Computed values

Cs2TeBr4I2 (I4/mmm) by HSE06 hybrid DFT => bulk elastic modulus 8 GPa
TaIrSi (F-43m) by PET-OMAD-S (machine-learned potential) => bulk elastic modulus 188 GPa
trigold nitride (Au3N) (Pm-3m) by DFT-LDA => bulk elastic modulus 132 GPa
RbBiSeTe (R3m) by PET-MAD-S 1.6 (machine-learned potential) => bulk elastic modulus 29 GPa
ZrTi3Se8 (R-3m) by rVV10 => bulk elastic modulus 34 GPa
TiVMo2N2 (Imm2) by DFT (PBEsol) => bulk elastic modulus 268 GPa
CdSn3Se4 (Pm-3m) by DFT-LDA => bulk elastic modulus 64 GPa
ZrRuAg2 (I4/mmm) by SevenNet-l3i5 (machine-learned potential) => bulk elastic modulus 132 GPa
V2Mo3 (R-3m) by DFT (PBEsol) => bulk elastic modulus 249 GPa
Hg4SeTe3 (I-42m) by DFT (PBEsol) => bulk elastic modulus 44 GPa
LiYS2 (I-42d) by DFT (PBEsol) => bulk elastic modulus 33 GPa
AlIn5P6 (P-31m) by HSE06 hybrid DFT => bulk elastic modulus 90 GPa
SrMg2As2 (C2/m) by PET-OMAD-S (machine-learned potential) => bulk elastic modulus 48 GPa
AuSnSb (F-43m) by PBEsol+D3 => bulk elastic modulus 84 GPa
Ag2ZnIn (Cmmm) by DFT (PBEsol) => bulk elastic modulus 91 GPa
MgScPt2Ga2 (P-3m1) by PET-MAD-S 1.6 (machine-learned potential) => bulk elastic modulus 112 GPa
LaSH (P-6m2) by DFT (PBEsol) => bulk elastic modulus 87 GPa
Ti3MoGe2 (P-3m1) by DFT (PBEsol) => bulk elastic modulus 166 GPa
Rb2YScSe4 (P2/m) by PET-OMAD-S (machine-learned potential) => bulk elastic modulus 40 GPa
ScAgCuZn (F-43m) by DFT (PBEsol) => bulk elastic modulus 108 GPa
BaCe2Se3 (P-3m1) by DFT (PBEsol) => bulk elastic modulus 59 GPa
SrCaAg2 (P4/mmm) by DFT (PBEsol) => bulk elastic modulus 36 GPa
RhAl3 (Pm-3n) by DFT (PBEsol) => bulk elastic modulus 145 GPa
FeNi3B2 (Fmm2) by PET-OMat-S (machine-learned potential) (remark: not the ground state) => bulk elastic modulus 245 GPa